PBEsol gives TiZrN₂ (C2/m) a DOS near E_F (about ±0.4 eV) of 0.385 states/eV per atom and an E − E(C2 ordering) of -12.78 meV/atom. rev-vdW-DF2 predicts that PtHf₃S₄Te₄ (P2/m) has a DOS near E_F (about ±0.4 eV) of 0.332 states/eV per atom.